hydroxylated monoclinic HfO2(-111) surface (2.3 terminal OH/nm², 2.3 bridging OH/nm²), C atom (in C6H18HfN3O3; bonded to 2 H, N and O) of the adsorbed product of the step O-Hf(NMe2)3* + O3 → O-Hf(NMe2)2(NMeCH2-OOOH)* (earlier: Hf(NMe2)4 binds at O-H and loses NMe2 as HNMe2), coverage 0.76 per nm²
functional: r²SCAN ΔSCF on r²SCAN+rVV10 geometries
remark: its lab check passed, but had no case like this; the product may have lower forms
C 1s XPS peak position on a binding-energy scale zeroed at the adsorbate-free surface's vacuum level and calibrated with one measured line: 291.74 eV

gas-phase dissociation AlCl2(NMe2) → AlCl2 + NMe2
functional: r²SCAN-D4//ωB97X-D3(BJ)
remark: not checked against measurements
bond dissociation energy at 0 K: 3.68 eV

Ru(0001)/amorphous SiO2/Ru(0001) with an excess of 1.1 O atoms nm⁻², Si atom (bonded to 3 O at 1.63 to 1.67 Å and 1 Si at 2.49 Å; 1.3 Å from the defect's centre; 4.4 Å into the amorphous SiO2 from the electrode's outer plane) at an O vacancy (3.8 Å into the amorphous SiO2 from the electrode's outer plane) in a stack
functional: LAK ΔSCF on r²SCAN geometries
remark: atoms' shifts narrowly missed their lab check; one small model of the interface; the shift's zero is unsure by a few tenths of an eV; the frozen core made Si's shifts 12% too large in test molecules
Si 2p binding energy minus its average over sites 3 to 5.5 Å from the metal in amorphous SiO2 without the defect: -1.05 eV

tetragonal (P42/nmc) Hf0.5Zr0.5O2:Zn with Zn at a cation-site fraction of 3.12% and compensating V_O at an O-site fraction of 1.56%, clamped to the polar phase's (111) plane at 0% biaxial strain, in its own lowest orientation, one quasi-random Zr16Hf15ZnO63 cell
functional: r²SCAN+rVV10
remark: this method missed its lab check
orientationally averaged static dielectric constant, clamped cell: 54.3
static relative permittivity perpendicular to the film plane, strain held fixed, 4-fold axis inclined about 55° to the normal: 63.0
lowest principal static κ at fixed strain: 19.2
second-largest principal static permittivity at constant strain: 62.1
largest principal static dielectric constant at fixed strain: 81.6